Simulation summary

TaKOBr₄ (#5) by r²SCAN+rVV10 → conduction-band mass along the layers 1.2 m_0, electron DOS mass m_de 4.3 m_0, N_c at 300 K 2.2e+20 cm⁻³, CB1–CB2 separation 0.35 eV, effective mass (holes) 1.9 m_0, m_h* (∥ layers) 1.4 m_0
LiNH₃Cl (#36) by r²SCAN+rVV10 → conduction-band mass along the layers 0.53 m_0, electron DOS mass m_de 0.51 m_0, N_c at 300 K 9.1e+18 cm⁻³, CB1–CB2 separation 1.57 eV, effective mass (holes) 2.3 m_0, m_h* (∥ layers) 2.6 m_0
SnPbTl₂F₆ (#1) by DFT-r2SCAN → conduction-band mass along the layers 1.1 m_0, electron DOS mass m_de 1.6 m_0, N_c at 300 K 5.1e+19 cm⁻³, CB1–CB2 separation 0.29 eV, effective mass (holes) 2.3 m_0, m_h* (∥ layers) 2.9 m_0
SnHPO₃ (#9) by r²SCAN+rVV10 → conduction-band mass along the layers 1.4 m_0, electron DOS mass m_de 5.1 m_0, N_c at 300 K 2.9e+20 cm⁻³, CB1–CB2 separation 0.00 eV, effective mass (holes) 1.3 m_0, m_h* (∥ layers) 2.4 m_0